## orthorhombic AlPZr3 (space group No. 63)
DFT-PBEsol results
Debye characteristic temperature from elastic data: 324.3 K

## orthorhombic Ag7In (space group No. 47), on the lattice of Ag7Al
DFT-PBEsol results
Debye characteristic temperature from elastic data: 233.5 K

## LaIrGaSi (space group Cmcm)
DFT-HSE06 results
Debye characteristic temperature from elastic data: 215.0 K

## orthorhombic Al4As4GaP (space group No. 44), on the lattice of InAl4PAs4
DFT-r2SCAN results
Debye characteristic temperature from elastic data: 409.3 K

## SrCa2N2 (space group P-3m1)
WC results
Debye characteristic temperature from elastic data: 388.5 K

## orthorhombic GePZr3 (space group No. 63)
DFT-HSE06 results
Debye characteristic temperature from elastic data: 378.5 K

## GaVSe4 (space group Pnc2)
DFT-r2SCAN results
Debye characteristic temperature from elastic data: 273.4 K

## orthorhombic MgN5Ti4 (space group No. 71)
DFT-r2SCAN results
Debye characteristic temperature from elastic data: 987.1 K